First-principles data

SrEuNiWO6 [F-43m] | r2SCAN+U shifted to the HSE06 gap | 589 nm absorption coefficient due to k-conserving transitions: 25 per μm | maximum theoretical PV efficiency for a 0.5-micrometer-thick absorber (direct absorption only): 20.8 %
Pt2SnSe6 [C2/m] | r2SCAN+rVV10 | Pt 5d orbital occupancy per atom: 8.4 | occupied Pt 5d band center relative to the valence band maximum: -4.13 eV | Sn 5s orbital occupancy per atom: 1.3 | occupied Sn 5s band center relative to the valence band maximum: -7.85 eV | Sn 5p orbital occupancy per atom: 2.1 | Se 4p orbital occupancy per atom: 4.3
Sc6Bi5Te [C2/m] | r2SCAN+rVV10 | reflectivity for light of wavelength 450 nm: 46 % | reflectivity for light of wavelength 550 nm: 44 % | reflectivity for light of wavelength 633 nm: 45 % | reflectivity for light of wavelength 650 nm: 44 %
Mg6In5Sn [Immm] | r²SCAN (remark: metallic, and in good metals electrons carry most of the heat) | Pugh's ductility index (B/G): 2.54 | compressional wave velocity: 3.76 km/s | transverse acoustic velocity: 1.91 km/s | average speed of sound: 2.14 km/s | Debye temp.: 225 K | κL,min: 0.52 W/(m·K)
Ca2Ir3Zn [R-3m] | r²SCAN | average volume per atom: 18 Å3/atom
HfNbSi [P4/nmm] | r²SCAN | E_f: -0.7 eV atom⁻¹
MnPdCu14 [Amm2] | r²SCAN | DOS at the Fermi level: 0.28 per eV per atom
CaRh3Sn2 [P6/mmm] | r²SCAN | Sn-site Vzz: -16.4 ×10²¹ V/m² | EFG asymmetry (Sn): 0.00
TlCr2Te4 [R-3m] | r2SCAN+rVV10 | E_f: -0.4 eV atom⁻¹
K3Cu2O4 [Cmcm] | HSE06 | maximum magnitude of the atomic-sphere moment μ(Cu): 0.68 μB
In4Sn3Bi2 [C2/m] | r2SCAN+rVV10 | hyperbolic bandwidth: 0.00 eV | average interband contribution to Im(ε) in the 800–2500 nm range: 91
K2Cr2HAsO10 [P3221] | r2SCAN with spin–orbit coupling | energy separation of the spin-split valence bands: 0.00 meV | conduction-band spin splitting: 0.00 meV